DFT results

GAM run on hexagonal Hf5Si4 in P63/mcm (remark: doubtful: it includes the strain energy of another functional's geometry) finished: formation energy = -0.93 eV/atom
DFT-PBEsol run on monoclinic HfZrFe2Cu in Cc finished: formation energy = -0.14 eV/atom
r²SCAN+SOC run on hexagonal Hf4AlC2Te in P-6m2 (remark: doubtful: it includes the strain energy of another functional's geometry) finished: formation energy = -0.84 eV/atom
BLYP run on orthorhombic YPt2Ge in Pnma (remark: doubtful: it includes the strain energy of another functional's geometry) finished: formation energy = -0.93 eV/atom
r²SCAN+D3(BJ) run on orthorhombic ZrNiBi in Cmcm finished: formation energy = -0.42 eV/atom
DFT (r2SCAN) run on MgAu5Al2 in Cmmm finished: formation energy = -0.34 eV/atom
r²SCAN+SOC run on tetragonal Zr8Cu in I4/mmm (remark: doubtful: it includes the strain energy of another functional's geometry) finished: formation energy = 0.07 eV/atom
PBEsol+D3(BJ) run on triclinic KHTe in P1 (remark: doubtful: it includes the strain energy of another functional's geometry) finished: formation energy = -0.53 eV/atom
HSE06+D3(BJ) run on monoclinic NbMo3S4Se4 in Cm, two-dimensional structure, 1 layer (remark: doubtful: it includes the strain energy of another functional's geometry) finished: formation energy = -0.79 eV/atom
hybrid DFT (HSE06) run on tetragonal Sr2CaBN3 in P4/mmm finished: formation energy = -0.96 eV/atom
DFT (r2SCAN) run on rhombohedral ordered AlAs0.6Sb0.4 in R3m finished: formation energy = -0.44 eV/atom
HSE06+D3(BJ) run on triclinic Nb2AgF12 in P-1 (remark: doubtful: it includes the strain energy of another functional's geometry) finished: formation energy = -2.69 eV/atom
r²SCAN+D3(BJ) run on monoclinic Ga2TeS4 in C2/m finished: formation energy = -0.60 eV/atom
DFT (r2SCAN) run on ScGaIn2N4 in Pm finished: formation energy = -0.65 eV/atom
DFT (LDA) run on AlNbO4 in I41md (remark: doubtful: it includes the strain energy of another functional's geometry) finished: formation energy = -3.10 eV/atom
hybrid DFT (HSE06) run on beta-bismuth orthoniobate finished: formation energy = -2.13 eV/atom